First-principles data

compound  space group  functional  remark  net magnetic moment μ [μB/atom]
Cu$_{2}$Mn$_{3}$Te$_{4}$  P-42m  r²SCAN+rVV10  -  0.6
Cl$_{2}$I$_{2}$N$_{3}$Zr$_{3}$  P1  r²SCAN+rVV10  -  0.0
BrILu$_{2}$O$_{2}$  P2/m  HSEsol  -  0.0
AgLuPbS$_{3}$  Cmcm  rev-vdW-DF2  -  0.0
AlBS$_{3}$  P-1  HSEsol  -  0.0
CsFe4KMnO9  #63  r²SCANh  -  0.0
DyTl  P4/mmm  GGA-PBE  4f moments left out  0.0
MnO$_{4}$ScTi  Cmc2$_{1}$  r²SCAN+U  -  0.0
HgLa  Cmcm  r²SCAN  -  0.2
KBaSb  P63/mmc  BEEF-vdW  -  0.0
Sr2Mn2OSe2F2  I4/mmm  r²SCAN  -  0.0
LaNiO2  P4/mmm  r²SCAN+U  -  0.0
C$_{2}$ORhY$_{4}$  P6$_{3}$/mmc  r²SCAN  -  0.0
K$_{5}$O$_{4}$Rb$_{3}$  Cm  r²SCAN  -  0.0
Na$_{4}$S$_{8}$Sn$_{3}$  C2/c  r²SCAN  -  0.0
CN$_{3}$Ta$_{4}$  P-6m2  r²SCAN  -  0.0